Calculated properties

Calculations on the initial uptake of tetraisopropoxohafnium after the inhibitor bis(dimethylamino)dimethylsilane (100 Pa; a layer with a one-molecule gap in each cell wherever it stays) on Cu(111) (clean) vs. a-SiO<sub>2</sub> (4.1 OH nm⁻²) (precursor at 10 Pa) with transition-state theory on rev-vdW-DF2//r2SCAN+rVV10 (no better than guessing on published processes) (remark: this method missed its lab check on sticking probabilities; first steps on ideal surfaces, not a film's selectivity; one patch of a glass that a learned potential made; the limits are for a further step that takes 1 s or no time; the slab has a lower form; this approach missed its lab check on selectivity; uptake on Cu(111) may be too high; uptake on SiO2 may be too high) yield a lower bound on the uptake rate on Cu(111) relative to that on SiO<sub>2</sub> at 150 °C, as log10 of -2.6, a lower bound on the uptake rate on Cu(111) relative to that on SiO<sub>2</sub> at 250 °C, as log10 of -2.4, an upper end of the range of log10(rate on Cu(111) / rate on SiO<sub>2</sub>) for uptake at 150 °C of 0.2 and an upper end of the range of log10(rate on Cu(111) / rate on SiO<sub>2</sub>) for uptake at 250 °C of 0.8.